At the DFT-LDA level, B3PN2 in Cmc21, No. 36 (remark: doubtful: it includes the strain energy of another functional's geometry) shows a mixing enthalpy with respect to P63mc BN and P63mc BP of 396.1 meV per atom.
At the DFT (PBEsol) level, B3P2N in Cmc21, No. 36 (remark: doubtful: it includes the strain energy of another functional's geometry) shows a mixing enthalpy with respect to P63mc BN and P63mc BP of 264.5 meV per atom.
At the DFT-LDA level, B6P5N in P31m, No. 157 (remark: doubtful: it includes the strain energy of another functional's geometry) shows a mixing enthalpy with respect to P63mc BN and P63mc BP of 172.8 meV per atom.